compound  symmetry  system  theory  remark  result
Ag2BaSb2  Cmme, #67  point defect Ca_Ba, 1 of 6 replaced  PBEsol  -  ΔE_sub 0.91 eV
PaCl4  -  (001) film, about 8 Å thick, with I for the outermost Cl  SCAN+rVV10  -  maximum spin magnetic moment on a single atom 1.202 Bohr magnetons
PtCuAl4  C2/m  (001) surface, 14.1 Å film  HSE06  -  electronic DOS in a window of about ±0.2 eV centered on the Fermi energy 0.316 states/eV per atom
Mg3PdAl3Ge2  P-62m  (10-10) surface, 17.5 Å film  WC  -  workfunction 3.92 eV
Au6In2Sn  C2/m  (100) surface, 4.3 Å film  PBEsol  -  average nearest-neighbour interatomic distance 2.782 Å; z_max − z_min of the slab's atomic positions 3.811 Å; separation of the closest pair of atoms 2.751 Å
BiMg3Pt12  P4/mmm, #123  -  mBEEF  -  electronic DOS in a window of about ±0.4 eV centered on the Fermi energy 0.630 states/eV per atom
Cl3Pu  P63/m, #176  (0001) surface plane, t_film = 4.2 Å  PBEsol  doubtful  electronic DOS in a window of about ±0.2 eV centered on the Fermi energy 1.907 states/eV per atom; near-EF spin polarization 100 %
Hf2In5  P4/mbm, #127  (100) surface plane, t_film = 15.3 Å  TASK  -  electronic DOS in a window of about ±0.2 eV centered on the Fermi energy 0.589 states/eV per atom
AsBiLi2Mg2  P-4m2, #115  -  PBEsol  -  bulk modulus 41 GPa
In2Al2N3P  P3m1  neutral Al vacancy (site 1 of 2), 32-atom cell, from the pure elements  OFR2  doubtful: it includes the strain energy of another functional's geometry  E_f 4.51 eV
Ag2LaZn  R-3m, #166  (11-20) surface plane, t_film = 9.1 Å  r2SCAN+SOC  -  workfunction 3.64 eV
Mg3S2Se  Cc  (010) surface, 6.1 Å film  HSE06  -  computed Eg^dir 3.773 eV
BrPoSb  P3m1, #156  two-dimensional crystal, 2 ML  HSE06+D3(BJ)  -  computed Eg^dir 0.727 eV
FePdRh  P4/nmm, #129  (110) surface plane, t_film = 3.8 Å  PBEsol  doubtful  magnetization M 1.37 μB/atom
MgSc2Se  R-3m  (11-20) surface, 9.0 Å film  LDA  doubtful: it includes the strain energy of another functional's geometry  surface energy 1.07 J/m^2
Mo3S4Se4V  Imm2, #44  -  HSE06  -  electronic DOS in a window of about ±0.4 eV centered on the Fermi energy 0.217 states/eV per atom